DFT results

At the Boltzmann equation in r2SCAN level, Zr2MnSe4 (C2/m, No. 12) (remark: without scattering by electrons or spins; metallic, and in good metals electrons carry most of the heat; the lattice part leaves out scattering by electrons, so may be too high) shows a r2SCAN Boltzmann-transport lattice thermal conductivity anisotropy (highest/lowest direction) at 300 K of 1.59, a minimum principal component of κph(300 K) from the BTE at the r²SCAN level of 2.25 W m⁻¹ K⁻¹ and a lattice thermal conductivity (κxx + κyy + κzz)/3 at 300 K (r2SCAN, BTE) of 2.76 W m⁻¹ K⁻¹.